{"compound": "SrLaGe₄", "space_group": "I4̄m2, #119", "system": "(100)-oriented surface, film thickness 6.7 Å", "method": "r2SCAN", "work function [eV]": 3.5}